* Al1 As1 In2 Se3 in P222$_1$: r²SCAN ε$_∞$ 7.70
* TaVO5 in P4/n: r²SCAN+U ε$_∞$ 4.97, lowest optical phonon frequency ω$_{opt}$(Γ) 72 cm-1, highest zone-centre phonon wavenumber with the longitudinal-optical (LO) correction 1028 cm-1, lowest polar transverse optical phonon frequency ω$_{TO}$ 176 cm-1, birefringence in the static limit 2.15
* Al1 Na1 O2 in Pbca: r²SCAN ε$_∞$ 2.53, lowest optical phonon frequency 78 cm-1, highest zone-centre phonon wavenumber with the longitudinal-optical (LO) correction 924 cm-1, 1/ε$_∞$ − 1/ε_0 0.257
* Ba1 O4 Zn1 in F222: HSE ε$_∞$ 3.25, lowest optical phonon frequency ω$_{opt}$(Γ) 48 cm-1, highest zone-centre phonon wavenumber with the longitudinal-optical (LO) correction 951 cm-1
* CsRb3Ba4Fe2Nb6O24 in R3m: PBEsol+U ε$_∞$ 6.26, lowest optical phonon frequency ω$_{opt}$(Γ) 75 cm-1, highest zone-centre phonon wavenumber with the longitudinal-optical (LO) correction 811 cm-1, average frequency of the IR-active modes 92 cm-1
* Ag1 Ba2 La1 O12 Ti4 in I4/mmm: HSE ε$_∞$ 5.56, lowest optical phonon frequency ω$_{opt}$(Γ) -174 cm-1, highest zone-centre phonon wavenumber with the longitudinal-optical (LO) correction 779 cm-1
* La1 O6 Ta1 Zr1 in P312: PBE0 ε$_∞$ 3.89, lowest optical phonon frequency ω$_{opt}$(Γ) 79 cm-1, highest zone-centre phonon wavenumber with the longitudinal-optical (LO) correction 752 cm-1
* Ac3 Be4 Nd1 O10 in P1: r²SCAN ε$_∞$ 4.05, lowest optical phonon frequency ω$_{opt}$(Γ) 51 cm-1, highest zone-centre phonon wavenumber with the longitudinal-optical (LO) correction 907 cm-1, average frequency of the IR-active modes 81 cm-1
* As1 B1 O3 in Cc: r²SCAN ε$_∞$ 2.87, lowest optical phonon frequency ω$_{opt}$(Γ) 59 cm-1, highest zone-centre phonon wavenumber with the longitudinal-optical (LO) correction 1455 cm-1
* Al3 H2 Li1 O6 in R3m: r²SCAN ε$_∞$ 2.89, lowest optical phonon frequency ω$_{opt}$(Γ) 61 cm-1, highest zone-centre phonon wavenumber with the longitudinal-optical (LO) correction 2113 cm-1, average frequency of the IR-active modes 221 cm-1
* Cr4 Ge1 O18 Ti5 in P$\bar{1}$: HSEsol ε$_∞$ 5.30, lowest optical phonon frequency ω$_{opt}$(Γ) 126 cm-1, highest zone-centre phonon wavenumber with the longitudinal-optical (LO) correction 895 cm-1, birefringence in the static limit 2.02, lowest polar transverse optical phonon frequency ω$_{TO}$ 126 cm-1
* 6H-GaP: r²SCANh ε$_∞$ 8.87, lowest optical phonon frequency ω$_{opt}$(Γ) 53 cm-1, highest zone-centre phonon wavenumber with the longitudinal-optical (LO) correction 403 cm-1; vs experimental value: GaP (cubic, F-43m): electronic permittivity = 9.1
* Mg1 Mo1 O6 Ti1 in P3: r²SCANh ε$_∞$ 4.58, lowest optical phonon frequency ω$_{opt}$(Γ) 179 cm-1, highest zone-centre phonon wavenumber with the longitudinal-optical (LO) correction 881 cm-1
* Al7O3(PO4)5 in C2: r²SCAN ε$_∞$ 2.35, lowest optical phonon frequency ω$_{opt}$(Γ) 42 cm-1, highest zone-centre phonon wavenumber with the longitudinal-optical (LO) correction 1241 cm-1
* Ba1 Ga4 Nb4 O24 Sr7 in P$\bar{4}$3m: PBE0 ε$_∞$ 4.17, lowest optical phonon frequency ω$_{opt}$(Γ) -66 cm-1, highest zone-centre phonon wavenumber with the longitudinal-optical (LO) correction 859 cm-1
* Fe1 O3 Y1 in R3c: HSE06, on the structure from r²SCAN+U ε$_∞$ 4.86